Simulation summary

cubic GaMn3 (Fm-3m, #225), 6 GPa by PBEsol+DMFT -> long-time d-shell moment in the paramagnet (maximum over sites) 2.086 μ_B, largest unscreened (instantaneous) d-shell local moment 2.675 μ_B